DFT-r2SCAN run on NbGe₂ (space group I4/mmm, No. 139), elements: metals finished: lowest formation energy of an A_B + B_A antisite defect pair = 2.99 eV
DFT-r2SCAN run on CoAl₆ (space group Cmcm, No. 63) finished: lowest formation energy of an A_B + B_A antisite defect pair = 0.86 eV
r2SCAN+rVV10 run on VTe₂ (space group P-3m1, No. 164) (remark: another defect is cheaper) finished: lowest formation energy of an A_B + B_A antisite defect pair = 4.31 eV
DFT-r2SCAN run on Fe₁₃Pt₃ (space group Amm2, No. 38) finished: lowest formation energy of an A_B + B_A antisite defect pair = -0.26 eV
DFT-r2SCAN run on Tb4Ga13 (space group P4/mmm) finished: lowest formation energy of an A_B + B_A antisite defect pair = 1.79 eV
DFT-r2SCAN run on Ti₄Co₇Si₄ (space group R3m, No. 160) (remark: another defect is cheaper) finished: lowest formation energy of an A_B + B_A antisite defect pair = 2.51 eV
DFT-r2SCAN run on HfCo₂Si₂ (space group I4/mmm, No. 139), elements: metals finished: lowest formation energy of an A_B + B_A antisite defect pair = 2.74 eV
DFT-r2SCAN run on antiperovskite Co₃InN, elements: metals finished: lowest formation energy of an A_B + B_A antisite defect pair = 3.28 eV
r2SCAN+rVV10 run on As₂Te₂S (space group R-3m, No. 166) finished: lowest formation energy of an A_B + B_A antisite defect pair = 0.51 eV
DFT-r2SCAN run on Ba₂Mg₁₇ (space group R-3m, No. 166) finished: lowest formation energy of an A_B + B_A antisite defect pair = 1.45 eV
r2SCAN+rVV10 run on LaGa₃Te₆ (space group C2/c, No. 15), elements: metals (remark: another defect is cheaper) finished: lowest formation energy of an A_B + B_A antisite defect pair = 2.55 eV
DFT-r2SCAN run on Heusler Co2FeSn (space group Fm-3m), elements: metals finished: lowest formation energy of an A_B + B_A antisite defect pair = 0.90 eV
DFT-r2SCAN run on MgTe (space group Fm-3m), elements: metals (remark: another defect is cheaper) finished: lowest formation energy of an A_B + B_A antisite defect pair = 7.35 eV
DFT-r2SCAN run on Fe₅Al₆ (space group Immm, No. 71) finished: lowest formation energy of an A_B + B_A antisite defect pair = 0.77 eV
r2SCAN+rVV10 run on Hg₂GeTe₄ (space group I-4, No. 82), elements: metals finished: lowest formation energy of an A_B + B_A antisite defect pair = 0.96 eV
DFT-HSE06 run on CuMg₃₀AlO₃₂ (space group P4/mmm, No. 123) finished: lowest formation energy of an A_B + B_A antisite defect pair = 0.12 eV
DFT-r2SCAN run on Ti₂Al₄C₅ (space group R-3m, No. 166) finished: lowest formation energy of an A_B + B_A antisite defect pair = 1.80 eV
r2SCAN+rVV10 run on CsAg₂VSe₄ (space group Ama2, No. 40), elements: metals finished: lowest formation energy of an A_B + B_A antisite defect pair = 1.32 eV
DFT-r2SCAN run on AcAl₃ (space group P6₃/mmc, No. 194), elements: metals finished: lowest formation energy of an A_B + B_A antisite defect pair = 3.85 eV
DFT-r2SCAN run on PrNi₉In₂ (space group P4/mbm, No. 127), elements: metals finished: lowest formation energy of an A_B + B_A antisite defect pair = 0.95 eV
r2SCAN+rVV10 run on MgHgZn2Se4 (space group I-42m) finished: lowest formation energy of an A_B + B_A antisite defect pair = -0.05 eV
r2SCAN+rVV10 run on CaAl2Si2-type BaCd₂As₂, elements: metals finished: lowest formation energy of an A_B + B_A antisite defect pair = 3.24 eV
DFT-r2SCAN run on YSi₃ (space group I4/mmm, No. 139), elements: metals finished: lowest formation energy of an A_B + B_A antisite defect pair = 2.68 eV
DFT-r2SCAN run on W₃TeS₅ (space group C2/m, No. 12), elements: metals finished: lowest formation energy of an A_B + B_A antisite defect pair = 9.48 eV
DFT-r2SCAN run on double perovskite Sr₂ZnUO₆, elements: metals finished: lowest formation energy of an A_B + B_A antisite defect pair = 1.93 eV
DFT-r2SCAN run on Sr₄IrO₆ (space group R-3c, No. 167) finished: lowest formation energy of an A_B + B_A antisite defect pair = 2.81 eV
r2SCAN+U run on Fe2TiO5 (space group Cmcm), elements: metals finished: lowest formation energy of an A_B + B_A antisite defect pair = 0.14 eV
DFT-r2SCAN run on LaSi2 (space group P6/mmm), elements: metals finished: lowest formation energy of an A_B + B_A antisite defect pair = 5.08 eV
DFT-r2SCAN run on CaCo₂Si₂ (space group I4/mmm, No. 139), elements: metals finished: lowest formation energy of an A_B + B_A antisite defect pair = 2.89 eV
DFT-r2SCAN run on Y₂Mg₃Ge₃O₁₂ (space group I4₁/acd, No. 142), elements: metals finished: lowest formation energy of an A_B + B_A antisite defect pair = -0.11 eV
r2SCAN+rVV10 run on half-Heusler PrNiBi, elements: metals (remark: another defect is cheaper) finished: lowest formation energy of an A_B + B_A antisite defect pair = 6.11 eV
DFT-HSE06 run on LiNbO3-type ZnSnO₃ (space group R3c, No. 161) finished: lowest formation energy of an A_B + B_A antisite defect pair = 0.45 eV